compound & symmetry & theory & remark & result \\
\hline
LaBr2F & R3m & DFT-HSE06 & - & computed energy gap 4.90 eV \\
Br$_8$C$_2$Pr$_5$ & P$\bar{1}$, no. 2 & DFT-HSE06 & 4f levels left out & computed energy gap 0.71 eV \\
AuK & Pm$\bar{3}$m, no. 221 & DFT-r2SCAN & - & interband contribution to ε$_2$ at 0.5 eV 0.00; interband contribution to ε$_2$ at 0.75 eV 0.00; interband contribution to ε$_2$ at 1 eV 0.00; interband contribution to ε$_2$ at 1.25 eV 0.00; interband contribution to ε$_2$ at 1.5 eV 0.00; interband contribution to ε$_2$ at 2 eV 1.5 \\
BLa$_2$Pt$_6$Zn & R$\bar{3}$m, no. 166 & DFT-r2SCAN & - & ρλ product along the least favorable axis 39.1 ×10⁻¹⁶ Ω m² \\
GeMg$_5$Ni$_6$ & Immm, no. 71 & DFT-r2SCAN & - & intensity reflection coefficient at 450 nm 44 %; intensity reflection coefficient at 550 nm 47 %; intensity reflection coefficient at 633 nm 55 %; intensity reflection coefficient at 650 nm 56 % \\
La3Al3Si2 & Cmcm & DFT-r2SCAN & - & intensity reflection coefficient at 450 nm 45 %; intensity reflection coefficient at 550 nm 48 %; intensity reflection coefficient at 633 nm 50 %; intensity reflection coefficient at 650 nm 51 % \\
S$_2$Se$_2$Y$_3$ & C2/m, no. 12 & r²SCAN+rVV10 & - & reflectance dip wavelength 660 nm; R at the reflectance dip 9 % \\
GaSiTi$_2$ & P2$_1$/m, no. 11 & DFT-r2SCAN & - & number of electrons in occupied 3p states per Si atom 3.0; occupied Si 3p band centre relative to E$_F$ -3.39 eV \\